Calculated properties

* monoclinic PbBiBa2O6 in C2/m: MS2 (remark: doubtful: it includes the strain energy of another functional's geometry) E_mix (ref. BaBiO3 and BaPbO3, both C2/m) -10.87 meV per atom